formula  symmetry  system  functional  remark  result
Sc4HfNi5  P4/mmm  (110) surface, 8.8 Å film  HSE06  -  density of states N(E) averaged over approximately EF ± 0.2 eV 0.505 states/eV per atom
(101)-oriented RhGa4 surface  P-421c, tetragonal  7.9 Å thick layer  BLYP  doubtful: it includes the strain energy of another functional's geometry  surface energy per unit area 0.2 J m-2